wurtzite BeTe by DFT (PBE) => elastic constant C33 131.8 GPa, elastic constant C44 33.39 GPa
GaAl₂As₃ in I-4m2, tetragonal, +1% uniaxial strain along [001] by PET-MAD-S 1.6 (machine-learned potential) => lowest optical phonon at the zone centre (negative if imaginary) 85.92 cm⁻¹